First-principles data

Sr₆Rh₅O₁₅ (space group R32, #155), (101̄1)-oriented surface, terminated by a half layer of O over Sr and, on the other side, terminated by a half layer of O over O by r2SCAN meta-GGA -> average surface energy 1.25 J m⁻², average isotropic surface stress (positive = tensile) 1.4 N/m
Sc₄Co₇Ge₆ (space group Im3̄m, #229), (1 1 0)-oriented surface, terminated by Sc₂CoGe₂ over 2 Co and, on the other side, terminated by 2 Co over 2 Ge by r2SCAN meta-GGA -> average surface energy 1.86 J m⁻², average isotropic surface stress (positive = tensile) 0.9 N/m
cubic perovskite CsHgF3 (space group Pm-3m), (100) surface, ending in CsF over HgF2 and, on the other side, ending in HgF2 over CsF by r2SCAN meta-GGA -> average surface energy 0.29 J m⁻², average isotropic surface stress (positive = tensile) 0.0 N/m
SrRu4Sb12 (space group Im-3), (110) surface, ending in half a plane of Sb over Ru2Sb2 and, on the other side, ending in half a plane of Sb over Sb by r2SCAN meta-GGA -> average surface energy 1.03 J m⁻², average isotropic surface stress (positive = tensile) 0.3 N/m